DFT results

gaseous SnCl4(OH2), name: aquatetrachlorotin; ωB97X-D3(BJ); zero-point energy 0.813 eV; lowest harmonic wavenumber 64 cm-1; highest harmonic wavenumber 3901 cm-1
gaseous BiCl2, name: bismuth dichloride; ωB97X-D3(BJ); zero-point energy 0.051 eV
gaseous Al(NH3)⁺, singlet, cation of: amminealuminium; ωB97X-D3(BJ); zero-point energy 1.029 eV; lowest harmonic wavenumber 342 cm-1; highest harmonic wavenumber 3533 cm-1
gaseous Cu(OMe)2, name: dimethoxocopper; ωB97X-D3(BJ); zero-point energy 2.256 eV
gaseous Se(NEtMe)(OH), name: (ethylmethylamido)(hydroxo)selenium; ωB97X-D3(BJ); zero-point energy 3.428 eV
gaseous Nb(NtBu), name: (tert-butylimido)niobium; ωB97X-D3(BJ); zero-point energy 3.447 eV
gaseous ReS2⁺, triplet, cation of: rhenium disulfide; ωB97X-D3(BJ) (remark: a ground state's spin is unsure); zero-point energy 0.089 eV
gaseous TaH5, name: tantalum pentahydride; ωB97X-D3(BJ); zero-point energy 0.873 eV; lowest harmonic wavenumber 273 cm-1; highest harmonic wavenumber 1986 cm-1
gaseous B(OMe)3, name: trimethoxyborane; ωB97X-D3(BJ); zero-point energy 3.650 eV
gaseous SiFClI, name: chlorofluoroiodosilyl radical; ωB97X-D3(BJ); zero-point energy 0.151 eV
gaseous AsHEt⁻, singlet, anion of: ethylhydridoarsenic; ωB97X-D3(BJ); zero-point energy 1.946 eV
gaseous NHMe, name: methylaminyl radical; ωB97X-D3(BJ); zero-point energy 1.341 eV; lowest harmonic wavenumber 264 cm-1; highest harmonic wavenumber 3432 cm-1